First-principles data

Crystal, Symmetry, Case, Functional, Remark, Result
La3N2S, "P-3m1, no. 164", "neutral S monovacancy, simulation box of 24 atoms", HSE12s, -, density of states within about 0.4 eV of the Fermi energy 0.312 states/eV per atom
Pt5AuZn2, "Pbam, no. 55", -, r²SCAN, -, a 5.527 Å; cell length b 11.06 Å; c-axis lattice parameter 3.942 Å
Ca4PdAg (110), "P4/mcc, no. 124", d_slab = 10.4 Å, HSE, -, density of states within about 0.2 eV of the Fermi energy 0.517 states/eV per atom
Ca2AuAg, "Fm-3m, no. 225", -, HSE12s, -, density of states within about 0.4 eV of the Fermi energy 0.545 states/eV per atom
SrH2PbO2Br2 (010), "Cm, no. 8", d_slab = 10.1 Å, HSE, -, calculated band gap 4.32 eV
InGaWO6, "P-421m, no. 113", "Zn on the Ga site, 1 in every 4 substituted", vdW-DF-cx, doubtful, net spin magnetization integrated over the cell 0.158 μ_B; largest local magnetic moment (spin contribution) 0.016 μ_B
Sb8Se5STe6, Cm, -, PET-OMat-S (machine-learned potential), doubtful: it includes the strain energy of another functional's geometry, formation energy from the elements -0.15 eV/atom
SrCu2Sn2, "P-1, no. 2", -, optB86b-vdW, -, calculated band gap 0.00 eV
Cd2Al3InO8, "R-3m, no. 166", -, r²SCAN, -, aggregate shear-wave velocity VS 3.457 km/s; θD from elastic constants 515.1 K
HfPt4S2Se8, "P-3m1, no. 164", "P on the Se site (site 1 of 4), 12.5% P doping", BEEF-vdW, -, calculated HOMO-LUMO energy gap ΔEHL 0.000 eV
MgTi3N, "R-3m, no. 166", "Zr on the Ti site, 1 in every 21 substituted", r²SCAN, -, substitutional energy 0.16 eV
Ti3Se5, P-1, -, HSE, -, density of states within about 0.4 eV of the Fermi energy 0.406 states/eV per atom
YCoSi (100), "P4/nmm, no. 129", d_slab = 9.8 Å, DFT-LDA, -, work function Φ 3.60 eV
V11Ir, "Immm, no. 71", -, HSE, -, density of states within about 0.4 eV of the Fermi energy 0.938 states/eV per atom
Sc7Ge2Te2 (010), "Imm2, no. 44", d_slab = 6.9 Å, BEEF-vdW, -, density of states within about 0.2 eV of the Fermi energy 1.317 states/eV per atom
Mg2AuAg, P4/mmm, "neutral Mg vacancy, 32-atom cell, from the pure elements", HSE, doubtful: it includes the strain energy of another functional's geometry, formation energy 1.58 eV